Calculated properties

Nb3TeI7 [P3m1] | r2SCAN+rVV10 with HSE06 band edges | p-type Fermi-level pinning energy relative to the valence band maximum: 0.09 eV | n-type Fermi-level limit below the conduction band edge: -0.37 eV
CuScS<sub>2</sub> [P3m1] | r2SCAN with HSE06 band edges | p-type Fermi-level pinning energy relative to the valence band maximum: 0.04 eV | n-type Fermi-level limit below the conduction band edge: 0.87 eV
Ga<sub>4</sub>SnS<sub>7</sub> [Pc] | r2SCAN with HSE06 band edges | p-type Fermi-level pinning energy relative to the valence band maximum: 0.59 eV | n-type Fermi-level limit below the conduction band edge: 0.81 eV
GeSiS<sub>4</sub> [I-4] | r2SCAN with HSE06 band edges | p-type Fermi-level pinning energy relative to the valence band maximum: 0.22 eV | n-type Fermi-level limit below the conduction band edge: 0.44 eV
HgCd<sub>2</sub>Se<sub>3</sub> [Cc] | r2SCAN+rVV10 with HSE06 band edges | p-type Fermi-level pinning energy relative to the valence band maximum: -0.13 eV | n-type Fermi-level limit below the conduction band edge: -0.64 eV
bytízite (Cu<sub>3</sub>SbSe<sub>3</sub>) | r2SCAN with HSE06 band edges | p-type Fermi-level pinning energy relative to the valence band maximum: -0.08 eV | n-type Fermi-level limit below the conduction band edge: 0.94 eV
LaAg<sub>3</sub>P<sub>2</sub>S<sub>8</sub> [C2/c] | r2SCAN with HSE06 band edges | p-type Fermi-level pinning energy relative to the valence band maximum: 0.27 eV | n-type Fermi-level limit below the conduction band edge: 1.52 eV
SbAsTeSe2 [R3m] | r2SCAN+rVV10 with HSE06 band edges | p-type Fermi-level pinning energy relative to the valence band maximum: -0.23 eV | n-type Fermi-level limit below the conduction band edge: 0.29 eV
chalcopyrite InAlAs<sub>2</sub> | r2SCAN+rVV10 with HSE06 band edges | p-type Fermi-level pinning energy relative to the valence band maximum: -0.37 eV | n-type Fermi-level limit below the conduction band edge: -0.44 eV
alpha-Ge<sub>3</sub>N<sub>4</sub> | r2SCAN with HSE06 band edges | p-type Fermi-level pinning energy relative to the valence band maximum: 0.81 eV | n-type Fermi-level limit below the conduction band edge: -0.26 eV
K<sub>3</sub>B<sub>6</sub>O<sub>10</sub>Br [R3m] | r2SCAN with HSE06 band edges (remark: only lower bounds) | p-type Fermi-level pinning energy relative to the valence band maximum: 0.63 eV
Ba10Bi7Sb3O30 [P-1] | r2SCAN with HSE06 band edges (remark: only lower bounds) | p-type Fermi-level pinning energy relative to the valence band maximum: 0.11 eV | n-type Fermi-level limit below the conduction band edge: 0.39 eV